{"compound": "CH3 adsorbate on the Si-terminated (011) surface of IrSi (axis setting b < a < c) precovered with 7.6 Si atoms per nm²", "system": "slab area 1.57 × 10⁻¹⁴ cm² per cell", "method": "rev-vdW-DF2", "nearest surface Si distance from adsorbate C [Å]": 1.89, "C-H bond length of the adsorbed species [Å]": 1.10}
{"compound": "reaction Ir(Me-amd)(CO)2* → Ir(Me-amd)(CO)* + CO* on Ir(111) precovered with 7.4 O per nm²", "system": "1.61 nm² cell, Me-amd: N,N'-dimethylacetamidinate", "method": "rev-vdW-DF2", "remark": "the barrier may be too high, as the path starts above the reactants' lowest state", "TS Ir···C distance (bond cleavage) [Å]": 2.60, "imaginary frequency of the transition state (magnitude, rigid slab) [cm⁻¹]": 41, "Bader charge on the adsorbate in the transition state (net) [e]": -0.05, "ΔZPE‡ (forward) [eV]": -0.05}
{"compound": "aqueous cleavage of the Si-O bond of Si(OH)3-OAs(OH)2 (a cluster model of arsenic-doped oxide) by HF2⁻ with NH4⁺", "system": "associative mechanism, 3 additional explicit waters, preformed etchant complex at 1 mol/L", "method": "PBE0-D3(BJ)/SMD//B3LYP-D4", "remark": "this method missed its lab check", "Δ‡G at 25 °C (greatest increase from the reactants or any preceding local minimum) [kJ mol⁻¹]": 42.3, "log10 of the pseudo-first-order Eyring rate constant per bond in s⁻¹ at 25 °C and 1 mol/L preassociated etchant": 5.4}
{"compound": "Al(CH3)2Cl* + ZrF4* → Al(CH3)2ClF* + ZrF3* on the Al-terminated (110) surface of D0₂₃ ZrAl3", "method": "RPBE//rev-vdW-DF2", "remark": "this method puts whole depositions too far uphill", "reaction energy E_rxn, non-interacting separate adsorbates [eV]": 0.18}
{"compound": "the gas-phase dissociative electron attachment e⁻ + W(CO)3(PH3) → W(CO)2(PH3)⁻ + CO", "method": "CCSD(T)//ωB97X-D3(BJ)", "remark": "not checked against measurements", "thermochemical onset at 0 K [eV]": 0.66}
{"compound": "amorphous Al2O3 capped with amorphous ZrO2", "system": "Al atom (bonded to 4 O at 1.75 to 1.77 Å; 2.2 Å from the defect's centre; 3.2 Å into the amorphous Al2O3 from the interface) at an O vacancy (charge +2; 1.1 Å into the amorphous Al2O3 from the interface) in a stack", "method": "PBEsol ΔSCF on HSE06 geometries", "remark": "atoms' shifts narrowly missed their lab check; one small model of the interface; the frozen core made Al's shifts 12% off in test molecules", "Al 2p core-electron binding energy shift (ΔCEBE), zeroed at the interior average of the amorphous Al2O3 film without the defect [eV]": 0.82, "aluminum 2p chemical shift excluding final-state screening, referred to the average photoemission line inside the amorphous Al2O3 film without the defect [eV]": 0.85, "final-state contribution to the Al 2p core-level shift relative to the mean line inside defect-free amorphous Al2O3 [eV]": -0.03}
{"compound": "SiO2(0001) (α-quartz, 9.7 geminal SiOH/nm²)", "system": "etch step (*O)SiCl3 + HCl(g) → *OH + SiCl4(g) (HCl breaking the last Si-O back bond; once the site has reacted with 1 HCl), simulation box with 1.44 nm² in-plane area", "method": "HSE06-D3(BJ)//r2SCAN+rVV10", "E_LUMO of the reacted slab (E_vac = 0, any gas product removed) [eV]": -1.64}
{"compound": "the reaction ScCp3* → Sc(cyclo[CCHCHCHCH])Cp2* + H* on Al/Sc-terminated Al3Sc(111) precovered with 6.9 H per nm²", "system": "2.03 nm² cell", "method": "RPBE//rev-vdW-DF2", "remark": "the surface itself rearranges; the search may have missed a lower arrangement of the layer; only an estimate, as no saddle converged", "barrier height from the adsorbed reactant to the transition state [eV]": 1.13, "ΔΔE_TS (covered − clean, each vs. gas phase) [eV]": 0.29}
{"compound": "gaseous Co(Me-amd)(C2H5)", "system": "Me-amd: N,N'-dimethylacetamidinate", "method": "r2SCAN-D4//ωB97X-D3(BJ)", "remark": "a ground state's spin is unsure", "energy of the S = 1/2 state relative to the S = 3/2 state [kJ mol⁻¹]": -6.4}
{"compound": "vapor-phase conversion of ZrH2F2 and SiH4 into ZrH3F and SiH3F by exchange of ligands", "method": "transition-state theory with Eckart tunneling on PW6B95-D3(BJ)//ωB97X-D3(BJ)", "remark": "not checked against measurements", "log₁₀[k∞(100 °C)/(cm³ molec⁻¹ s⁻¹)]": -26.5, "log₁₀[k∞(200 °C)/(cm³ molec⁻¹ s⁻¹)]": -23.7, "log₁₀[k∞(300 °C)/(cm³ molec⁻¹ s⁻¹)]": -21.8, "log₁₀[k∞(400 °C)/(cm³ molec⁻¹ s⁻¹)]": -20.5}
{"compound": "HfOF2 in the amorphous phase", "system": "reaction Hf* + 4 F* + 4 C2H6(g) → Hf vacancy + Hf(C2H5)4(g) + 4 HF(g) at a top Hf atom (originally bonded to 6 F), periodic surface cell, 1.39 nm² in area", "method": "HSE06-D3(BJ)//r2SCAN+rVV10", "remark": "r2SCAN+rVV10 missed its lab check on which materials etch; one site of one small amorphous model", "energy change of the overall reaction per etched atom [eV]": 12.23}
{"compound": "indium gallium oxide (amorphous, 3 In per 1 Ga)", "system": "O atom (neighbours In at 2.06 Å (which has 5 O), In at 2.09 Å (6 O), In at 2.11 Å (5 O)), pristine, quenched model 6, 1 eV broadening, energies calibrated against the measured ZnO peak", "method": "r2SCAN with half a core hole", "remark": "such values missed their lab check; a learned potential made the glass", "oxygen K-edge photoabsorption onset (defined by σ reaching 0.25 Mb) [eV]": 531.40, "intensity-weighted mean energy of the O K-edge absorption (528–548 eV) [eV]": 538.35, "O K-edge NEXAFS peak position (1st of 3) [eV]": 533.6, "O K-edge absorption peak energy (2nd of 3 peaks) [eV]": 536.7, "O K-edge photoabsorption peak location (no. 3 of 3) [eV]": 539.0}
{"compound": "indium gallium oxide (amorphous, 1 In per 2 Ga)", "system": "Ga atom (neighbours O at 1.86, 1.87 and 1.89 Å; H at 1.52 Å; nearest metal Ga at 3.03 Å; 1.52 Å from the defect) at an O vacancy holding one H (charge -1; as H on metal; the missing O was bonded to 3 Ga; nearest metals Ga at 2.0 Å, Ga at 2.0 Å, Ga at 2.6 Å, In at 3.2 Å and Ga at 3.3 Å)", "method": "r2SCAN ΔSCF", "remark": "not checked against measurements; a learned potential made the glass; metals trap two of the electrons, and in HSE06 such forms are almost never as stable as charge +1; without the cell's charged background, about 0.2 eV higher per unit of positive charge", "Ga 2p binding energy relative to the average for gallium in the defect-free film [eV]": -0.46}
{"compound": "monoclinic HfO2", "space_group": "P2_1/c", "system": "(H_i–Nb_Hf) defect complex, charge -1, spin 1/2, about C1 symmetry, nucleus: Nb with 1 H at 1.76 Å and 7 O at 2.08 to 2.32 Å, part of the defect and with the most spin", "method": "HSE06 hybrid DFT", "remark": "not checked against measurements", "nuclear quadrupole coupling constant for niobium-93 [MHz]": -46.5, "η": 0.86}
{"compound": "amorphous gallium zinc oxide (1:2 Ga:Zn) with one O replaced by F", "method": "HSE06 hybrid DFT", "remark": "a learned potential made the glass; not checked against measurements", "standard deviation over sites of the Fermi level, counted upwards from the conduction band minimum, at which the ion takes two electrons and parts into a neutral O vacancy and a distant ion (charge +1) [eV]": 0.24}
{"compound": "Si28B6P4O75 model of BPSG with three B and two P for every 14 Si", "system": "reaction B-O + HBr → B-Br + H-O of one molecule with one B-O bond, at one 1.35 Å bond picked for a low product, with the attacked B bonded to 3 O, and the leaving O to 1 B and 1 Si at an angle of 134° to the bond, at the transition state", "method": "r2SCAN+rVV10", "remark": "the glass is a bond-switching model; the attacked bond doesn't fully break", "QTAIM charge of the attacked B center [e]": 2.43, "net Bader charge on the departing O [e]": -1.55, "Bader charge on the Br atom of the molecule [e]": -0.71, "AIM charge on the hydrogen atom being transferred [e]": 0.68}
{"compound": "β-Si3N4(0001) surface with 6.0 NH2/nm² and 6.0 NH/nm²", "system": "reaction N-SiHCl2* + NH2 → N-SiCl2* + NH3 (hydrogen abstraction by a radical; following N-H* + SiHCl3 → N-SiHCl2* + HCl; the grafted Si is bonded to one NH of the surface), simulation box cross-sectional area: 1.50 nm2", "method": "HSE06-D3(BJ)//r2SCAN+rVV10", "remark": "not checked against measurements; no other adsorption site was searched", "E_ads before reaction (negative = bound) [eV]": -0.23}
{"compound": "initially bare Si0.5Ge0.5(100)-p(2×2) with buckled dimers after adsorption of 6.5 H per nm²", "system": "periodic surface cell, 1.23 nm² in area", "method": "rev-vdW-DF2//r2SCAN+rVV10", "remark": "one random arrangement of the alloy; r2SCAN+rVV10 missed its lab check on level shifts", "vacuum potential energy step change from the unmodified surface, relative to the deep-slab potential [eV]": -0.19}
{"compound": "Ag3Sn", "space_group": "Pmmn", "system": "D0a structure, axes b < c < a, in shear on (010) along [001], other stresses relaxed", "method": "DFT (PBEsol)", "true stress in shear at 11.6% strain [GPa]": 2.48, "true stress in shear at 12.2% strain [GPa]": 2.46, "true stress in shear at 13.1% strain [GPa]": 2.42, "true stress in shear at 14% strain [GPa]": 2.31}
{"compound": "Si–Si oxidation by ClO⁻(aq) in silicon modeled as the SiF3-SiH3 cluster", "system": "1 M etchant, +3 explicit H2O, multi-step oxidation", "method": "ωB97M-V/SMD//B3LYP-D4", "remark": "this method missed its lab check; no saddle was found, so a constrained structure stands in for it", "electronic energy change from the isolated reactants to the first TS (silicon–oxygen bond formation and hydrogen transfer) [kJ mol⁻¹]": -30.1}
{"compound": "amorphous phase of In-Ga-Zn-O with 3:1:2 cation stoichiometry", "system": "O atom (of a hydroxyl; neighbours Ga at 1.89 Å (which has 5 O), In at 2.27 Å (5 O); H at 0.973 Å; 0.97 Å from the defect) at interstitial H (charge -1; as a hydroxyl; nearest metals Ga at 2.4 Å, Ga at 2.5 Å, In at 2.6 Å, In at 2.7 Å and Zn at 3.2 Å)", "method": "LAK on r2SCAN geometries", "remark": "such values missed their lab check; a learned potential made the glass; it may ionize in a larger cell; metals trap two of the electrons, and in HSE06 such forms are almost never as stable as charge +1", "¹⁷O C_Q [MHz]": 6.77, "quadrupole asymmetry parameter η": 0.84}
{"compound": "monoclinic ZrO2", "system": "(Y_Zr–Al_Zr) defect complex, charge -1, spin 1/2, about C1 symmetry, nucleus: Zr with 7 O at 2.05 to 2.28 Å, 6.76 Å from the atom with the most spin", "method": "r2SCAN on HSE06 geometries", "remark": "this charge is never the stable one; the isotropic part is numerically unsure by about 3 MHz; the isotropic part lacks core polarization; in a test radical the isotropic part was over 25% off the all-electron value", "a_iso(⁹¹Zr) [MHz]": -1.45}
{"compound": "bare AlN(10-10) surface", "system": "ordered monolayer of the phosphonic acid C11H25O4P (R-PO(OH)2 → RPO3H* + H*, R = 11-hydroxyundecyl, H* on a surface anion), Γ = 2.59 molecules nm⁻², 2/cell", "method": "r2SCAN+rVV10 on rev-vdW-DF2 geometries", "remark": "not checked against measurements; protons moved, so the layer isn't quite the equation's product", "grafting energy per molecule from the vapour onto the ungrafted surface (favourable when negative) [eV]": -7.80}
{"compound": "amorphous phase of In-Ga-Zn-O with 1:3:6 cation stoichiometry", "system": "O atom (bonded to 2 In and 1 Zn; 3.04 Å from the defect) at an O vacancy with one H 4.0 Å away (charge -1; as H on metal; the missing O was bonded to 2 Ga and 2 Zn; the metals nearest to the vacant site are Ga at 1.3 Å, Zn at 1.8 Å, Zn at 2.0 Å, Zn at 3.1 Å and Ga at 3.6 Å)", "method": "r2SCAN meta-GGA", "remark": "not checked against measurements; a learned potential made the glass; metals trap two of the electrons, and in HSE06 such forms are almost never as stable as charge +1; includes a lasting rearrangement of the glass; without the cell's charged background, about 0.2 eV higher per unit of positive charge; with the core hole its sign may differ", "initial-state O 1s core-level binding energy shift relative to the O average in the defect-free film [eV]": 0.34, "initial-state O 1s core-level binding energy shift relative to the same atom in the defect-free structure [eV]": 0.10}